| Compound | Symmetry | Theory | Result |
|---|---|---|---|
| TbCoSi | No. 129 | r²SCAN | permittivity at 633 nm (ε1) 3.6; permittivity at 633 nm (ε2) 16 |
| PtInF6 | P-1 | r2SCAN shifted to the HSE06 gap | onset of direct absorption at 1 per μm 3.13 eV; calculated onset above band gap 0.32 eV; onset of direct absorption at 10 per μm 4.51 eV; direct absorption at 589 nm 0.00 per μm; efficiency of an ideal solar cell 0.5 μm thick by direct absorption 3.4 % |